Computed values

GaAl5N5As [R3] was studied in PET-OMAD-S (machine-learned potential), where its mean atomic volume equals 12.2 A^3/atom.

Ir<sub>4</sub>NiPd<sub>3</sub>Si<sub>4</sub> [I-42m, no. 121] was studied in r2SCAN, where its DOS within ~0.4 eV of E<sub>F</sub> equals 0.621 states/eV per atom, its Voigt–Reuss–Hill shear modulus equals 55.23 GPa, its E<sub>Hill</sub> equals 151.8 GPa, its C<sub>11</sub> equals 278.5 GPa, its C<sub>12</sub> equals 119.4 GPa and its C<sub>13</sub> equals 174.3 GPa.

Within PBEsol, LaTe<sub>2</sub>Tl [R3m, no. 160] is found to have a hole effective mass (harmonic mean over directions) of 0.276 m₀, a Voigt–Reuss–Hill shear modulus of 13.88 GPa, an E<sub>Hill</sub> of 36.34 GPa, a C<sub>11</sub> of 47.33 GPa and a C<sub>12</sub> of 21.66 GPa.

Within rVV10, Mo3S4SeTe [Cm] (at 6 GPa) (remark: without LO-TO splitting) is found to have a top zone-centre optical mode of 427 cm⁻¹.

B3 BeS (+2% equibiaxial strain in (110), other strain components zero) was studied in QSGW, where its calculated lowest direct bandgap equals 7.415 eV.

Within LDA, ordered CoAlSi<sub>0.5</sub>Ge<sub>0.5</sub> [Imma, no. 74] (remark: doubtful: it includes the strain energy of another functional's geometry) is found to have a ΔH<sub>mix</sub> relative to CoAlGe (P4/nmm) and CoAlSi (P4/nmm) of 4.656 meV atom⁻¹.

Al<sub>3</sub>AsPSb [Cm, no. 8] (+6.75% shear, axes [010] and [001]) was studied in HSE06, where its softest optical mode frequency at q = 0 (negative if unstable) equals 54.14 cm⁻¹.

Within PBEsol, AgSe<sub>4</sub>Sr<sub>2</sub>Y [P2/m, no. 10] is found to have a hole effective mass (harmonic mean over directions) of 0.452 m₀, a Voigt–Reuss–Hill shear modulus of 25.25 GPa, an E<sub>Hill</sub> of 65.81 GPa, an ω<sub>max</sub>(Γ) of the simulation cell of 194.9 cm⁻¹, a ν<sub>VRH</sub> of 0.303 and a polycrystalline longitudinal elastic wave velocity v<sub>l</sub> of 4.052 km/s.

Ba2ZnSeO6 [Fm-3m] (-1.2% biaxial strain in the (001) plane) was studied in PBEsol, where its strain energy E<sub>s</sub> equals 1.562 meV atom⁻¹ and its ⟨σ<sub>∥</sub>⟩ (tension positive) equals -1.818 GPa.

Within PBEsol, PbVO2H [P4/mmm] (remark: not the ground state; doubtful) is found to have a formation energy per atom of -1.19 eV atom⁻¹.

Within GFN1-xTB (tight binding), lonsdaleite-type Sn ((0001) in-plane biaxial strain of -0.5%) is found to have a strain energy E<sub>s</sub> of 0.470 meV atom⁻¹ and a ⟨σ<sub>∥</sub>⟩ (tension positive) of -0.516 GPa.

PbMgCd2TeSSe2 [P1] was studied in r2SCAN, where its static dielectric constant κ equals 11.3.